Computed values

With GGA-PBEsol, we obtain for SrBa<sub>2</sub>Na<sub>3</sub>P<sub>3</sub> (Amm2) a mean electron mass of 0.34 m_e.
With GGA-PBEsol, we obtain for sodium metaantimonite (C2/c) a mean electron mass of 0.40 m_e.
Calculations on Al4In2P3As3 (Cm) with r²SCAN yield a mean electron mass of 0.34 m_e.
With GGA-PBE, we obtain for ordered Ba<sub>2</sub>AlTa<sub>0.5</sub>Nb<sub>0.5</sub>O<sub>6</sub> (I4/mmm) (remark: doubtful) a mean electron mass of 0.44 m_e.
Calculations on ordered Hf<sub>0.5</sub>Zr<sub>0.5</sub>Sn<sub>0.5</sub>Ge<sub>0.5</sub>O<sub>4</sub> (Pmmm) with GGA-PBE yield a mean electron mass of 0.32 m_e.
With GGA-PBEsol, we obtain for ordered Sc<sub>0.6</sub>In<sub>0.4</sub>N (C2/m) a mean electron mass of 0.52 m_e.
With GGA-PBEsol, we obtain for Ca<sub>2</sub>SrAsBr<sub>3</sub> (P4/mmm) a mean electron mass of 0.38 m_e.
With rSCAN, we obtain for MgGeCSe (Pmm2) a mean electron mass of 0.35 m_e.
Calculations on a 2D sheet of lead monoselenide (Cmcm) (layer number N = 1) with GLLB-SC yield a mean electron mass of 0.15 m_e.
With PBE+D3(BJ), we obtain for a 2D sheet of beta-zirconium chloronitride (2L) a mean electron mass of 0.57 m_e.
With r2SCAN+D3(BJ), we obtain for a 2D sheet of ordered MoS<sub>1.5</sub>Te<sub>0.5</sub> (Cm) (layer number N = 1) a mean electron mass of 0.49 m_e.
With GGA-PBEsol, we obtain for ordered Sn<sub>0.5</sub>Si<sub>0.5</sub>O<sub>2</sub> (Pc) a mean electron mass of 0.58 m_e.
With GGA-PBEsol, we obtain for Ga<sub>2</sub>AlLuO<sub>6</sub> (Cm) a mean electron mass of 0.32 m_e.
With GLLB-SC, we obtain for a 2D sheet of 3R-molybdenum(IV) selenide (layer number N = 1) a mean electron mass of 0.54 m_e.
With PBEsol+D3(BJ), we obtain for a sheet of 4H-PbI2 (P63mc) (2 layers) a mean electron mass of 0.26 m_e.
With r2SCAN+D3(BJ), we obtain for ordered W<sub>0.5</sub>Mo<sub>0.5</sub>SSe (Pm) (remark: doubtful) a mean electron mass of 0.63 m_e.
With GGA-PBE, we obtain for ordered Al<sub>0.25</sub>In<sub>0.25</sub>Ga<sub>0.5</sub>P<sub>0.75</sub>As<sub>0.25</sub> (Pm) a mean electron mass of 0.11 m_e.
Calculations on Al<sub>4</sub>GeO<sub>8</sub> (C2/m) with r²SCAN yield a mean electron mass of 0.43 m_e.
Calculations on a sheet of Mo2SeSTe2 with LDA (VWN) yield a mean electron mass of 0.71 m_e.
With revPBE+D3(BJ), we obtain for InAlPO<sub>5</sub> (P1) a mean electron mass of 1.14 m_e.
Calculations on ordered Ba<sub>0.5</sub>Sr<sub>0.5</sub>O<sub>2</sub> (Pmn2<sub>1</sub>) with PBE+D3(BJ) yield a mean electron mass of 1.10 m_e.
With PBE+D3(BJ), we obtain for a 2D sheet of MoSeTe (R3m) (2L) a mean electron mass of 0.62 m_e.
With GGA-PBEsol, we obtain for ordered Zn<sub>0.25</sub>Cd<sub>0.75</sub>Te<sub>0.25</sub>Se<sub>0.75</sub> (R3m) a mean electron mass of 0.06 m_e.
With PBE+D3(BJ), we obtain for a 2D sheet of BiPTa<sub>2</sub>O<sub>4</sub>S<sub>4</sub> (Cm) (layer number N = 1) a mean electron mass of 0.64 m_e.
With GGA-PBEsol, we obtain for VGaSrBaO<sub>6</sub> (F-43m) a mean electron mass of 1.57 m_e.
With GGA-PBEsol, we obtain for ordered InSe<sub>0.25</sub>S<sub>0.75</sub> (Pm) a mean electron mass of 0.22 m_e.
Calculations on Mg<sub>6</sub>S<sub>2</sub>Se<sub>3</sub>Te (Pm) with r²SCAN yield a mean electron mass of 0.23 m_e.
With GGA-PBE, we obtain for ordered Ge<sub>2</sub>Sn<sub>0.5</sub>Si<sub>0.5</sub>N<sub>4</sub> (P1) a mean electron mass of 0.20 m_e.
With GGA-PBEsol, we obtain for SnPbCs<sub>2</sub>Br<sub>4</sub>Cl<sub>2</sub> (I4/mmm) a mean electron mass of 0.14 m_e.
With PW91, we obtain for Al<sub>2</sub>In<sub>3</sub>BN<sub>6</sub> (P31m) a mean electron mass of 0.14 m_e.
With rev-vdW-DF2, we obtain for AgScP<sub>2</sub>S<sub>6</sub> (P-31c) a mean electron mass of 2.63 m_e.
With GGA-PBE, we obtain for In2GaScAl2N6 (Cm) a mean electron mass of 0.21 m_e.